First-principles data

We ran r²SCAN+rVV10 on a single Co adatom on Cu(100) with Ge in a quarter of its top layer (remark: this method missed its lab check on metal adatoms; the adatom is metastable, as it's lower once it enters or rearranges the surface; the added element's arrangement is assumed) and found that its adsorption energy referenced to the isolated gas-phase atom (negative if bound) is -3.243 eV.

When an adsorbed Mo monomer on a pseudomorphic Pd double layer on W(110) is calculated with RPBE (remark: the same calculation in r2SCAN+rVV10 missed its lab check on metal adatoms; the adatom is metastable, as it's lower once it enters or rearranges the surface; the added element's arrangement is assumed), the adsorption energy referenced to the isolated gas-phase atom (negative if bound) is -3.696 eV.

We ran GGA-PBEsol on an isolated Y adatom on Rh(100) (remark: the same calculation in r2SCAN+rVV10 missed its lab check on metal adatoms) and found that its adsorption energy referenced to the isolated gas-phase atom (negative if bound) is -7.229 eV.

We ran GGA-PBEsol on a single Al adatom on Al(111) with Cr in a quarter of its top layer (remark: the same calculation in r2SCAN+rVV10 missed its lab check on metal adatoms; the added element's arrangement is assumed) and found that its adsorption energy referenced to the isolated gas-phase atom (negative if bound) is -2.943 eV.